{"compound": "rock-salt KCl", "space_group": "Fm-3m", "system": "(001) surface, 6.2 Å film", "method": "GGA-PBEsol", "ionization potential [eV]": 6.25, "experiment": "KCl (Fm-3m): ionisation energy = 8.72 eV (photoelectric threshold)"}
{"compound": "SSeSn", "space_group": "P21/m, No. 11", "system": "ultrathin sheet, 2 ML", "method": "LDA", "ionization potential [eV]": 6.23}
{"compound": "AgAsSr", "space_group": "P63/mmc, No. 194", "system": "(11-20) face, 4.4 Å slab", "method": "revPBE+D3(BJ)", "ionization potential [eV]": 3.66}
{"compound": "gamma-BrCu", "space_group": "F-43m, No. 216", "system": "(1 1 0) face, 12.1 Å slab", "method": "PBE+D3", "ionization potential [eV]": 5.21}
{"compound": "Zn2SSe", "space_group": "Cm", "system": "(010) surface, 9.7 Å film", "method": "PBE0@PBE", "ionization potential [eV]": 6.99}
{"compound": "InGaNSb", "space_group": "R3m", "system": "(11-20) surface, 7.8 Å film", "method": "LDA", "ionization potential [eV]": 4.65}
{"compound": "BiSbSe3", "space_group": "R3m, No. 160", "system": "ultrathin sheet, 1L", "method": "PBE+D3(BJ)", "remark": "doubtful", "ionization potential [eV]": 5.61}
{"compound": "tetragonal O2Zr", "system": "(1 0 0) face, 10.8 Å slab", "method": "HSE06@PBE", "ionization potential [eV]": 7.02}
{"compound": "chalcopyrite AgInSe2", "space_group": "I-42d", "system": "(110) surface, 4.4 Å film", "method": "LDA", "ionization potential [eV]": 5.95}
{"compound": "ordered In0.6Al0.4P", "space_group": "R3m, No. 160", "system": "(11-20) face, 4.1 Å slab", "method": "AM05", "ionization potential [eV]": 5.57}
{"compound": "chalcopyrite-type CuN2P", "system": "(1 1 0) face, 9.3 Å slab", "method": "HSE", "ionization potential [eV]": 6.58}
{"compound": "K2S3", "space_group": "Cmc21, No. 36", "system": "(1 0 0) face, 10.7 Å slab", "method": "revPBE", "ionization potential [eV]": 4.53}